[rev-vdW-DF2] CHCCHO* → CHCCO* + H* on Cu(111) (remark: not checked against measurements): ΔE of reaction with adsorbates at infinite separation = 0.37 eV
[r2SCAN+rVV10] a-HfO2 with a surface OH coverage of 6.7 per nm², reaction O-H* + MoF6 → O-MoF5* + HF (with that O pulled off the surface), 1.19 nm² cell (remark: not checked against measurements; one patch of a glass that a learned potential made; other bonds change too): ΔE_rxn (separated reactants → adsorbed products) = -2.01 eV, ΔE, separated reactants → separated products = -1.24 eV, reaction energy for desorption of the gaseous product = 0.77 eV
[rev-vdW-DF2] surface reaction SiClI* → SiI* + Cl* on the Ni-terminated δ-Ni2Si(100) surface (axes b < a < c) (remark: not checked against measurements; an adsorbate has partly split; a bond is so stretched that an adsorbate may be little more than its pieces): ΔE of reaction with adsorbates at infinite separation = 0.07 eV
[RPBE//rev-vdW-DF2] dissociation of adsorbed CH3I into adsorbed CH3 and adsorbed I on the Ru/Si-terminated (110) surface of CsCl-type RuSi (remark: not checked against measurements): ΔE of reaction with adsorbates at infinite separation = -0.64 eV
[RPBE//rev-vdW-DF2] the reaction CHCHCHCHCH* → CHCHCHCHC* + H* on Ir(111) (remark: not checked against measurements): ΔE of reaction with adsorbates at infinite separation = -0.26 eV
[r2SCAN+rVV10] amorphous LaAlO3 network, reaction La-O + NH3 → La-NH2 + H-O of one molecule with one La-O bond, at one 2.45 Å bond picked as typical, with the attacked La bonded to 6 O, and the leaving O to 1 Al and 3 La at angles of 99°, 112° and 121° to the bond (remark: this method missed its lab check on reaction energies; a learned potential made the glass; other bonds change too; the search is unsure in glasses with a metal; the attacked bond doesn't fully break): energy of reaction from the separated gas molecule and glass, negative when energetically favored = 1.65 eV
[RPBE//rev-vdW-DF2] the reaction TaH2* → TaH* + H* on N-terminated ε-TaN(10-11) (remark: this method puts whole depositions too far uphill): ΔE of reaction with adsorbates at infinite separation = 0.08 eV
[rev-vdW-DF2] reaction Ti(N(CH3)2)3(Cp)* + H* → Ti(N(CH3)2)2(Cp)* + HN(CH3)2* on Al-terminated Al3Ti(110) (remark: this method puts whole depositions too far uphill): ΔE of reaction with adsorbates at infinite separation = -1.39 eV
[optB88-vdW//r2SCAN+rVV10] clean Ru(0001), reaction [C4H9N]H* + HfCp(NMe2)3 → [C4H9N]Hf(C5H5)(NMe2)2* + HNMe2 (HfCp(NMe2)3 = (cyclopentadienyl)tris(dimethylamido)hafnium) at a full inhibitor layer of butylamine (bound by BuNH2 → C4H10N* + ½ H2; 2.5 per nm²), 1.57 nm² cell (remark: not checked against measurements): ΔE_rxn (separated reactants → adsorbed products) = -0.36 eV
[r2SCAN+rVV10] Ag(111) + 3.5 Cl nm⁻² (terrace), etch step *AgCl + *Cl → AgCl2(g) (the Ag is an adatom, and takes Cl from the terrace), 1.15 nm² cell (remark: not checked against measurements; the product is barely a minimum): reaction energy excluding product desorption = -0.01 eV
[rev-vdW-DF2] the reaction CH3CH2CH* → CH3CH2C* + H* on Mo(110) (remark: not checked against measurements): ΔE of reaction with adsorbates at infinite separation = -0.74 eV
[RPBE//r2SCAN+rVV10] β-Si3N4(0001) terminated with 6.0 NH2 and 6.0 NH groups per nm², reaction N-H* + MoF6 → N-MoF5* + HF (first ligand exchange), 1.50 nm² cell (remark: not checked against measurements; other bonds change too): energy of reaction between isolated reactants and isolated products = -0.34 eV, E_rxn with the gaseous product still adsorbed, relative to the separated reactants = 0.21 eV, energy cost of desorbing the gaseous product from the surface = -0.55 eV
[r2SCAN+rVV10//rev-vdW-DF2] the reaction SiCl2F2* → SiCl2F* + F* on Si-terminated Mo5Si3(110) (remark: not checked against measurements): ΔE of reaction with adsorbates at infinite separation = -0.52 eV
[rev-vdW-DF2] reaction Ni(iPr-dad)2* → Ni(CH3CH(CH3)NCHCNCH(CH3)CH3)(iPr-dad)* + H* on Si-terminated NiSi2(111), iPr-dad: 1,4-diisopropyl-1,4-diazabutadiene (remark: this method puts whole depositions too far uphill): ΔE of reaction with adsorbates at infinite separation = -2.12 eV
[r2SCAN+rVV10] a-SiO2 with a surface OH coverage of 4.1 per nm², reaction [CHO2]* + Ru(tmm)(CO)3 → [CHO2]Ru(tmm)(CO)2* + CO (Ru(tmm)(CO)3 = tricarbonyl(trimethylenemethane)ruthenium) at a full inhibitor layer of HCOOH (bound by HCOOH + OH* → CHO2* + H2O; 4.1 per nm²), 1.45 nm² cell (remark: not checked against measurements; one patch of a glass that a learned potential made; the separated products may be too high; the slab has a lower form): ΔE, separated reactants → separated products = 1.24 eV
[r2SCAN+rVV10//rev-vdW-DF2] reaction NbCp(CO)2* → NbCp(CO)* + CO* on Si-terminated NbSi2(10-12) (remark: this method puts whole depositions too far uphill; the surface itself rearranges): ΔE of reaction with adsorbates at infinite separation = -0.44 eV
[r2SCAN+rVV10] Pt(111) with 8.4 F per nm² on its terrace, etch step *PtF4 + *F → PtF5(g) (the Pt is an adatom, and takes F from the terrace), 1.07 nm² cell (remark: not checked against measurements; its electronic state is in doubt): reaction energy excluding product desorption = 0.31 eV, energy of reaction forming the adsorbed product, lowest-energy structure found = 0.20 eV
[rev-vdW-DF2//r2SCAN+rVV10] OH-terminated amorphous InGaZnO4 (6.9 OH/nm²), reaction O-H* + O-Zr(NEtMe)3* → (O)2Zr(NEtMe)2* + HNEtMe (later ligand exchange; following O-H* + Zr(NEtMe)4 → O-Zr(NEtMe)3* + HNEtMe; the grafted Zr is bonded to one O and one OH of the surface), 1.16 nm² cell (remark: not checked against measurements; one patch of a glass that a learned potential made): ΔE_rxn (separated products, best site found) = 0.33 eV
[r2SCAN+rVV10//rev-vdW-DF2] the reaction SiCl2* → SiCl* + Cl* on Si-terminated tetragonal MoSi2(112) (remark: not checked against measurements; the surface itself rearranges): ΔE of reaction with adsorbates at infinite separation = -0.31 eV
[rev-vdW-DF2] the reaction CHNH* → HCN* + H* on Co/Si-terminated CoSi2(110) (remark: not checked against measurements): ΔE of reaction with adsorbates at infinite separation = 0.56 eV
[r2SCAN+rVV10//rev-vdW-DF2] decomposition CNH* → CN* + H* over Al-terminated γ-TiAl(110) (remark: not checked against measurements; the slab's lower magnetic state isn't used): ΔE of reaction with adsorbates at infinite separation = -0.33 eV
[optB88-vdW//rev-vdW-DF2] reaction Mo(N(CH3)2)2(NH2)* → Mo(HN(CH3)2)(N(CH3)2)(NH)* on Mo/N-terminated β-Mo2N(001) (remark: this method puts whole depositions too far uphill): ΔE of reaction with adsorbates at infinite separation = 0.23 eV
[rev-vdW-DF2//r2SCAN+rVV10] clean W(110), reaction Hf(NMe2)4 → C8H23HfN4* + H* (by C-H scission; Hf(NMe2)4 = tetrakis(dimethylamido)hafnium) at a full inhibitor layer of ethanethiol (bound by EtSH → C2H5S* + ½ H2; 6.1 per nm²), 1.48 nm² cell (remark: not checked against measurements; other bonds change too; the inhibitors move aside, over an unknown barrier): ΔE_rxn (separated reactants → adsorbed products) = 1.70 eV
[RPBE//rev-vdW-DF2] the reaction HCO* → CO* + H* on Ni(111) (remark: not checked against measurements): ΔE of reaction with adsorbates at infinite separation = -1.31 eV
[optB88-vdW//r2SCAN+rVV10] a-Ta2O5 with a surface OH coverage of 4.7 per nm², reaction O-H* + Ru(C6H6)(chd) → O-Ru(chd)(C6H6·H)* (Ru(C6H6)(chd) = (benzene)(1,3-cyclohexadiene)ruthenium), 1.27 nm² cell (remark: not checked against measurements; one patch of a glass that a learned potential made; the slab has a lower form): adsorbed-product state energy with respect to the isolated reactants (with annealing of the surface) = -0.85 eV
[rev-vdW-DF2] CHCCHC* → CCHC* + CH* on Rh(111) (remark: not checked against measurements): ΔE of reaction with adsorbates at infinite separation = 0.07 eV
[rev-vdW-DF2] surface reaction SiH2F_ads → SiHF_ads + H_ads on NiSi(111), Ni/Si termination (remark: not checked against measurements): ΔE of reaction with adsorbates at infinite separation = -0.55 eV
[rev-vdW-DF2//r2SCAN+rVV10] amorphous MoO3 with 4.1 × 10¹⁴ OH/cm² (model of Mo native oxide), reaction Mo(NtBu)2(NMe2)2 → Mo(NtBu)2(NMe2)* + NMe2* (Mo(NtBu)2(NMe2)2 = bis(tert-butylimido)bis(dimethylamido)molybdenum), 1.46 nm² cell (remark: not checked against measurements; one patch of a glass that a learned potential made): ΔE_rxn (separated reactants → adsorbed products) = -1.63 eV
[rev-vdW-DF2] surface reaction CCN_ads → CN_ads + C_ads on Si-terminated WSi2(112) in the tetragonal phase (remark: not checked against measurements; the surface itself rearranges): ΔE of reaction with adsorbates at infinite separation = 0.89 eV
[RPBE//r2SCAN+rVV10] hydroxylated (001) surface of anatase TiO2, bearing 4.7 terminal OH groups per square nanometre, reaction O-H* + O-Ti(NMe2)3* → (O)2Ti(NMe2)2* + HNMe2 (later ligand exchange; following O-H* + Ti(NMe2)4 → O-Ti(NMe2)3* + HNMe2; the grafted Ti is bonded to one O of the surface), 1.28 nm² cell (remark: not checked against measurements; may be largely strain): energy change of reaction, final state = separated products = -0.59 eV, surface reaction energy excluding product desorption = 0.01 eV, energy cost of desorbing the gaseous product from the surface = -0.60 eV
[rev-vdW-DF2] reaction Ti(cyclo[CCHCHCHCH])(CH3)2(Cp)* → Ti(CH3)2(Cp)* + cyclo[CCHCHCHCH]* on N/Ti-terminated TiN(100) (remark: this method puts whole depositions too far uphill): ΔE of reaction with adsorbates at infinite separation = 0.12 eV
[r2SCAN+rVV10] adsorbate-free Si(001)-(2×1), reaction SiH3Cl(g) → SiH2Cl* + H* (dissociative adsorption) at neighbouring atoms of two dimers in one row (bare Ge and bare Ge), 2.36 nm² cell (remark: not checked against measurements; a state with two lone dangling bonds may have a lower, spin-polarized form): reaction energy from separated reactants to product = -1.55 eV